Simulation summary

When tetragonal Cd2SnSiAs4 [I-42m] is calculated with BEEF-vdW, the ΔE_f is -0.06 eV per atom.

When rhombohedral TlMgZnBO3Br2 [R3] is calculated with DFT (PBEsol), the ΔE_f is -1.84 eV per atom.